Simulation summary

YPO4 (P6222) was studied in r2SCAN, where its formation energy per atom equals -3.1 eV atom⁻¹.
Within r2SCAN, GaAlPSb (Cm, #8) is found to have a formation energy per atom of -0.4 eV atom⁻¹.
Mg6In8Ga (R-3, #148) was studied in PET-MAD-S 1.6 (machine-learned potential), where its formation energy per atom equals 0.0 eV atom⁻¹.
Ti3Mo2 (R-3m, #166) was studied in WC (remark: doubtful: it includes the strain energy of another functional's geometry), where its formation energy per atom equals -0.1 eV atom⁻¹.